(110) tetragonal Fe₂CoPd₃ surface (P4/mmm), 3.7 Å film by DFT-HSE06 (remark: doubtful: it includes the strain energy of another functional's geometry) → surface energy 1.5 J m-2
(010) double perovskite Sr₂LuBiO₆ surface, 8.9 Å film by DFT-r2SCAN → CBM depth below vacuum 4.6 eV